Computed values

Ti interstitial impurity inside a free-standing octahedral (1T) HfS2 monolayer
functional: hybrid DFT (HSE06)
remark: depends on the cell's size; the same atoms are lower as another defect; not checked against measurements
binding energy of the free neutral atom to the sheet (positive if bound): 2.46 eV

Br_ad on free-standing ML h-BN
functional: rev-vdW-DF2
remark: not checked against measurements
binding energy of the free neutral atom to the sheet (positive if bound): 0.57 eV

interstitial of S within the atomic layer of free-standing single-layer GaS
functional: rev-vdW-DF2
remark: its spin or shape changed in this method; not checked against measurements
binding energy of the free neutral atom to the sheet (positive if bound): 2.86 eV

Bi adatom on a freestanding 2H-MoTe2 monolayer
functional: r²SCAN+rVV10
remark: not checked against measurements
binding energy of the free neutral atom to the sheet (positive if bound): 0.37 eV